First-principles data

We ran HSE on Zr8W (space group I4/mmm, #139) and found that its atomic volume is 22.3 Å3/atom.
We ran r²SCAN on Cu4Ge2TeSSe4 (space group Cm, #8) ((010) in-plane biaxial strain of -1%) and found that its atomic volume is 21.5 Å3/atom.
When C6H6N2O2Te (space group P-1, #2) (2 GPa) is calculated with PBEsol+D3(BJ), the theoretical E_g^dir is 1.996 eV.
We ran MEAM (force field) on hexagonal close-packed nickel and found that its B_0 is 187 GPa. Experiment gives Ni (fcc, Fm-3m) a bulk modulus of 180 GPa.